DFT results

crystal	case	functional	remark	quadrupole coupling C_Q of ²H [MHz]	field-gradient asymmetry η
amorphous 1:1:2 indium-gallium-zinc oxide	H atom (of a hydroxyl; nearest O at 0.966 and 2.81 Å; its O has Zn at 2.05 Å (which has 5 O), Zn at 2.06 Å (4 O), In at 2.37 Å (5 O)) at interstitial H (charge +1; as a hydroxyl; nearest metals Zn at 2.5 Å, Zn at 2.6 Å, In at 2.8 Å, Zn at 2.8 Å and Zn at 2.9 Å)	LAK on r2SCAN geometries	such values missed their lab check, which had only other elements; a learned potential made the glass	0.308	0.01
amorphous InGaO_x (In/Ga = 3/1)	H atom (neighbours Ga at 1.55 Å (which has 4 O); nearest O at 2.53 and 2.54 Å; H at 2.02 Å) at an O vacancy holding two H (charge 0; as two H on metals; the missing O was bonded to 1 In and 2 Ga; nearest metals Ga at 1.9 Å, Ga at 2.0 Å, In at 2.3 Å, In at 3.2 Å and Ga at 3.2 Å)	r2SCAN	such values missed their lab check, which had only other elements; a learned potential made the glass	0.076	0.09
amorphous In-Ga-Zn oxide (In:Ga:Zn = 2:1:2)	H atom (neighbours Zn at 1.67 Å (which has 3 O), Zn at 1.71 Å (3 O); nearest O at 2.78 and 2.84 Å) at an O vacancy holding one H (charge +1; as H on metal; the missing O was bonded to 1 In, 1 Ga and 2 Zn; nearest metals Zn at 2.0 Å, Zn at 2.0 Å, Ga at 2.2 Å, In at 2.9 Å and Zn at 3.1 Å)	HSE06 on r2SCAN geometries	such values missed their lab check, which had only other elements; a learned potential made the glass; includes a lasting rearrangement of the glass; the sign means little, as η is near 1	0.045	0.98
amorphous 4:1:1 indium-gallium-zinc oxide	H atom (neighbours In at 1.86 Å (which has 5 O), In at 1.89 Å (5 O); nearest O at 2.33 and 2.45 Å) at an O vacancy holding one H (charge -1; as H on metal; the missing O was bonded to 3 In and 1 Ga; nearest metals In at 1.6 Å, In at 1.7 Å, In at 2.5 Å, In at 3.3 Å and In at 3.4 Å)	r2SCAN	such values missed their lab check, which had only other elements; a learned potential made the glass; it may ionize in a larger cell; metals trap two of the electrons, and in HSE06 such forms are almost never as stable as charge +1	0.051	0.57
amorphous-phase InGaZnO4	H atom (of a hydroxyl; nearest O at 1.000 and 1.76 Å; its O has Ga at 1.87 Å (which has 4 O), Zn at 2.09 Å (4 O), Zn at 2.09 Å (4 O)) at interstitial H (charge +1; as a hydroxyl; nearest metals Ga at 2.5 Å, Zn at 2.5 Å, Zn at 2.5 Å, Zn at 2.6 Å and Ga at 3.0 Å)	HSE06 on r2SCAN geometries	such values missed their lab check, which had only other elements; a learned potential made the glass	0.195	0.03
amorphous 4:2:3 indium-gallium-zinc oxide	H atom (neighbours Zn at 1.70 Å (which has 4 O), Zn at 1.71 Å (3 O); nearest O at 2.77 and 2.99 Å) at an O vacancy holding one H (charge +1; as H on metal; the missing O was bonded to 1 In, 1 Ga and 2 Zn; nearest metals Zn at 1.9 Å, Zn at 2.0 Å, Ga at 2.9 Å, Ga at 3.0 Å and In at 3.7 Å)	LAK on r2SCAN geometries	such values missed their lab check, which had only other elements; a learned potential made the glass; includes a lasting rearrangement of the glass	-0.040	0.72
amorphous 3:1:1 indium-gallium-zinc oxide	H atom (of a hydroxyl; nearest O at 0.972 and 2.22 Å; its O has In at 2.24 Å (which has 5 O), In at 2.33 Å (6 O), In at 2.37 Å (6 O), Zn at 2.49 Å (5 O)) at interstitial H (charge +1; as a hydroxyl; nearest metals Zn at 2.5 Å, In at 2.7 Å, Zn at 2.7 Å, In at 2.8 Å and Zn at 2.8 Å)	HSE06 on r2SCAN geometries	such values missed their lab check, which had only other elements; a learned potential made the glass	0.279	0.03
amorphous 3:2:1 indium-gallium-zinc oxide	H atom (of a hydroxyl; nearest O at 0.970 and 1.96 Å; its O has Zn at 2.06 Å (which has 5 O), Ga at 2.11 Å (5 O), In at 2.49 Å (6 O)) at interstitial H (charge -1; as a hydroxyl; nearest metals Zn at 2.5 Å, Ga at 2.5 Å, In at 2.7 Å, In at 2.8 Å and Ga at 3.0 Å)	HSE06 on r2SCAN geometries	such values missed their lab check, which had only other elements; a learned potential made the glass; metals trap two of the electrons, and in HSE06 such forms are almost never as stable as charge +1	0.277	0.06
amorphous InZnO_x (In/Zn = 1/3)	H atom (neighbours Zn at 1.61 Å (which has 3 O), Zn at 1.65 Å (3 O); nearest O at 2.27 and 2.34 Å) at interstitial H (charge -1; as H on metal; nearest metals Zn at 1.6 Å, Zn at 1.7 Å, In at 2.7 Å, Zn at 2.7 Å and In at 2.8 Å)	r2SCAN	such values missed their lab check, which had only other elements; a learned potential made the glass; usually not the lowest form at this charge	0.056	0.77
amorphous Ga2O3	H atom (neighbours Ga at 1.57 Å (which has 4 O); nearest O at 2.60 and 2.63 Å) at an O vacancy holding one H (charge -1; as H on metal; the missing O was bonded to 3 Ga; nearest metals Ga at 1.7 Å, Ga at 1.9 Å, Ga at 2.2 Å, Ga at 2.7 Å and Ga at 3.2 Å)	HSE06 on r2SCAN geometries	such values missed their lab check, which had only other elements; a learned potential made the glass; metals trap two of the electrons, and in HSE06 such forms are almost never as stable as charge +1	0.078	0.12
amorphous-phase In2O3	H atom (neighbours In at 1.79 Å (which has 5 O), In at 1.86 Å (4 O); nearest O at 2.31 and 2.59 Å) at interstitial H (charge -1; as H on metal; nearest metals In at 1.8 Å, In at 1.9 Å, In at 2.8 Å, In at 2.9 Å and In at 3.5 Å)	HSE06 on r2SCAN geometries	such values missed their lab check, which had only other elements; a learned potential made the glass; usually not the lowest form at this charge	0.081	0.14
amorphous 5:1:6 indium-gallium-zinc oxide	H atom (neighbours In at 1.84 Å (which has 5 O), Zn at 2.21 Å (4 O); nearest O at 2.63 and 2.67 Å) at interstitial H (charge -1; as H on metal; nearest metals In at 1.8 Å, Zn at 2.2 Å, Zn at 2.5 Å, Zn at 3.2 Å and In at 3.3 Å)	LAK on r2SCAN geometries	such values missed their lab check, which had only other elements; a learned potential made the glass; usually not the lowest form at this charge	0.048	0.16